Calculations on Zr₂Pd₃Cu₄ (space group C2/m) with r2SCAN meta-GGA yield a mean imaginary part of the interband dielectric function from 800 to 2500 nm of 28.

Calculations on LaPd3Rh4O12 (space group Im-3) with r2SCAN meta-GGA yield a mean net atomic charge of La from Bader analysis of 2.16 e, a mean net atomic charge of Pd from Bader analysis of 1.08 e, a mean net atomic charge of Rh from Bader analysis of 1.52 e and a mean net atomic charge of O from Bader analysis of -0.96 e.

With r²SCAN+U, we obtain for Na₂CeCo₃F₁₂ (space group R3̄m) a magnetization of 0.12 T.

With r2SCAN meta-GGA, we obtain for Ca₅PtAu₂ (space group Pbam) an unscreened free-electron (Drude) plasma energy of 3.04 eV, a lowest bare plasma energy over all polarisations of 2.60 eV, a lowest plasmon frequency of 3.31 eV, a photon-energy span of the clear window above the plasmon of 0.00 eV, a plasmonic quality factor −ε_1/ε_2 at 633 nm of 0.83 and a percentage of solar radiation absorbed by an opaque slab of 37 %.

Calculations on Rb6Cl5F (space group C2/m) with r²SCAN+rVV10 yield a mean net atomic charge of Rb from Bader analysis of 0.85 e, a mean net atomic charge of Cl from Bader analysis of -0.85 e and a mean net atomic charge of F from Bader analysis of -0.89 e.

With r2SCAN meta-GGA, we obtain for LaRuAs2 (space group I4/mmm) an optical absorption per unit volume of a small spherical particle in water between 400 and 700 nm of 18 μm²/μm³ and an optical absorption per unit volume of a small spherical particle in water between 700 and 1350 nm of 4.3 μm²/μm³.

With r²SCAN + spin-orbit coupling, we obtain for HfZr₃Fe₄ (space group P4/mmm) a magnetocrystalline anisotropy energy per unit volume of 1.17 MJ/m³ and a MCA energy of 0.23 meV per magnetic atom.

Calculations on AlW₄S₈ (space group F4̄3m) with r2SCAN meta-GGA yield a volume of 17.9 Å³/atom.

Calculations on BiMgCo3O8 (space group R-3m) with r²SCAN+U yield a formation energy from the elements of -1.38 eV per atom.

Calculations on RaAc₂PtO₅ (space group P4/mbm) with r2SCAN meta-GGA yield a mean Bader basin volume V_Bader of Ra of 27.2 Å3, a mean Bader basin volume V_Bader of Pt of 19.9 Å3, a mean Bader basin volume V_Bader of Ac of 20.1 Å3 and a mean Bader basin volume V_Bader of O of 13.5 Å3.

Calculations on Ce₂Ir₅B₂ (space group R3̄m) with r2SCAN meta-GGA yield an electronic density of states at the Fermi level N(E_F) of 0.57 per eV per atom.

Calculations on NiAuGa₂Te₄ (space group I4̄) with r²SCAN+rVV10 yield an EFG tensor eigenvalue V_zz for Ni of -13.2 ×10²¹ V/m², a Ni quadrupolar asymmetry parameter η_Q of 0.05, a Ni quadrupolar coupling constant C_Q (absolute value) of 51.8 MHz, a highest zero-field quadrupole resonance frequency of the Ni nuclei of 25.9 MHz, an EFG tensor eigenvalue V_zz for Te of -20.9 ×10²¹ V/m² and a Te quadrupolar asymmetry parameter η_Q of 0.80.